[DFT-r2SCAN] RbTlLiMnH6 (space group P3m1): vt (polycrystal) = 1.194 km/s, Debye temperature from elastic wave velocities = 167.0 K
[DFT-HSE06] HfNb2CN2 (space group I4mm), (110) facet, thickness t = 4.4 Å (remark: doubtful): work function Φ = 2.51 eV